Ta2WVS8 (P-6m2) | DFT (PBEsol) | spin polarization near EF -5.89 % | maximum local spin moment 0.967 Bohr magnetons
HfTiNi2Ge4 (P4mm), neutral Ni-on-Hf antisite, 32-atom cell, μi = μi(pure element) | DFT (PBEsol) | formation enthalpy 2.53 eV
NbTeBr3 (P2/c), neutral Nb-on-Te antisite, 40-atom cell | HISS (remark: doubtful) | computed largest spacing between adjacent energy levels near the Fermi level 1.566 eV | computed highest occupied to lowest unoccupied eigenvalue gap 1.566 eV
LiGaSeS (I212121) | MGGAC | computed energy band gap 3.93 eV
NbSe (P-6m2) | DFT (PBEsol) | density of states N(E) averaged over approximately EF ± 0.4 eV 0.661 states/eV per atom | GH 87.20 GPa | E_Hill 222.8 GPa | C11 241.3 GPa | C12 101.0 GPa | C13 130.4 GPa
LaIrRhSb2 (P4/nmm), (100) facet, 6.8-Å-thick slab | DFT (r2SCAN) | density of states N(E) averaged over approximately EF ± 0.2 eV 0.727 states/eV per atom
Ti3Pd4 (I4/mmm) | rev-vdW-DF2 (remark: doubtful: it includes the strain energy of another functional's geometry) | formation energy from the elements -0.59 eV atom⁻¹
SnGeCSi5 (P222) | DFT (r2SCAN) | density of states N(E) averaged over approximately EF ± 0.4 eV 0.141 states/eV per atom | GH 62.22 GPa | E_Hill 153.3 GPa | polycrystalline Poisson's ratio ν (Hill average) 0.232 | theoretical Vickers hardness (Hv, empirical model) 9.395 GPa | longitudinal sound velocity vl (polycrystalline) 6.885 km s⁻¹
Sc2GeSe (R-3m), neutral B in an interstitial position, 28-atom cell, μi = μi(pure element) | TM (remark: doubtful: it includes the strain energy of another functional's geometry) | formation enthalpy 0.74 eV
Sn2AsTe (P-3m1), neutral Sn-on-As antisite (site 1 of 2), 36 atoms per supercell | DFT (r2SCAN) | average nearest-neighbor outward relaxation at the defect site 0.126 Å | max. displacement of host atoms 0.128 Å
Ga6P5As (P31m), S-on-P substitution (site 2 of 2), 1 out of 15 | SevenNet-0 (machine-learned potential) | substitution energy -0.26 eV
gamma-gallium(II) selenide (R3m), W-on-Se substitution (site 1 of 2), 1 out of 14 | r2SCAN+rVV10 | cell parameter a 3.794 Å | c lattice constant 22.45 Å | avg. dopant–NN distance (3 neighbors) 2.603 Å | ΔV/V (per-atom volumes) -4.901 %
CoNi6Cu (P4/mmm), Pd-on-Ni substitution (next to 4 Co and 8 Ni), 1 out of 24 | r2SCAN+rVV10 | density of states N(E) averaged over approximately EF ± 0.4 eV 0.981 states/eV per atom | spin polarization near EF -70.28 % | total magnetic moment per cell 23.32 Bohr magnetons | maximum local spin moment 2.062 Bohr magnetons
CaY2As2 (P4/mbm) | DFT (PBEsol) | frequency of the lowest Γ-point optical mode (negative values denote imaginary frequencies) 90.01 cm⁻¹
Ti4Fe5Ga (P4/mmm) | DFT (PBEsol) | formation energy from the elements -0.44 eV atom⁻¹
InAl2P2Sb (I-4m2) | hybrid DFT (HSE06) | atomic volume 24.9 Å³/atom
PtCoGe, slab model of the (010) surface, roughly 9 angstroms thick, using the ordered phase's crystallographic axes, outermost cobalt atoms replaced by iridium | HISS | density of states N(E) averaged over approximately EF ± 0.2 eV 0.339 states/eV per atom
cubic perovskite BaNbO3 (Pm-3m), Ge substituting for Nb, 25% Ge | SCAN | density of states N(E) averaged over approximately EF ± 0.4 eV 0.297 states/eV per atom
Nb12Cu3Pb (Fm-3) | hybrid DFT (HSE06) | atomic volume 17.1 Å³/atom
Pt4Cu3 (I4/mmm), (100) facet, 6.8-Å-thick slab | HISS (remark: doubtful: it includes the strain energy of another functional's geometry) | specific surface energy 1.77 J m⁻²
HfSnS2Te2 (P3m1), neutral Sn-on-Hf antisite, 24 atoms per supercell | rVV10 | density of states N(E) averaged over approximately EF ± 0.4 eV 0.401 states/eV per atom
bcc vanadium | DFT (r2SCAN) | polycrystalline Poisson's ratio ν (Hill average) 0.427 | longitudinal sound velocity vl (polycrystalline) 6.074 km s⁻¹ | S-wave velocity of the polycrystalline material 2.173 km s⁻¹ | ΘD (elastic) 310.2 K; vs lab value: Poisson's ratio = 0.36 (commercial-purity metal), longitudinal speed of sound = 6.03 km/s (bcc, polycrystal, powder-sintered, textured), transverse speed of sound = 2.77 km/s, Debye temperature = 380 K (bcc, calorimetric)
RhPtGe2 (Pmn21), (010) facet, 11.1-Å-thick slab | DFT (LDA) | work function 5.00 eV
SrMgSi (Pnma), (100) facet, 11.6-Å-thick slab | DFT (r2SCAN) | specific surface energy 1.18 J m⁻²
MnAuCu6 (P-6m2) | hybrid DFT (HSE06) (remark: not the ground state) | density of states N(E) averaged over approximately EF ± 0.4 eV 0.261 states/eV per atom | spin polarization near EF 0.82 % | maximum local spin moment 4.415 Bohr magnetons
Ni3Si4 (R-3m), (11-20) facet, 9.0-Å-thick slab | DFT (r2SCAN) | density of states N(E) averaged over approximately EF ± 0.2 eV 0.334 states/eV per atom
BaPb4Se5 (Immm), (010) facet, 6.2-Å-thick slab | hybrid DFT (HSE06) | computed minimum direct band gap 1.820 eV
Pd14CuBi (Amm2), neutral Pd vacancy (site 3 of 7), 32-atom cell | AM05 | density of states N(E) averaged over approximately EF ± 0.4 eV 1.343 states/eV per atom
NaBiTi2O6 (bismuth sodium titanate) (P4mm), neutral Na vacancy, 40 atoms per supercell | DFT (r2SCAN) | average nearest-neighbor outward relaxation at the defect site 0.091 Å | max. displacement of host atoms 0.180 Å
Hf3VAl2C2 (P3m1) | vdW-DF-cx | density of states N(E) averaged over approximately EF ± 0.4 eV 0.446 states/eV per atom
Zr2TeSe (Amm2) | DFT (r2SCAN) | density of states N(E) averaged over approximately EF ± 0.4 eV 0.438 states/eV per atom | GH 63.65 GPa | E_Hill 159.2 GPa | E_mix (ref. ZrTe and ZrSe, both P63/mmc) 38.78 meV atom⁻¹ | polycrystalline Poisson's ratio ν (Hill average) 0.251 | longitudinal sound velocity vl (polycrystalline) 5.120 km s⁻¹
ZrIn3, slab model of the (100) surface, thickness ≈ 11 Å, Al substituted for the outermost In | DFT (r2SCAN) | density of states N(E) averaged over approximately EF ± 0.2 eV 0.606 states/eV per atom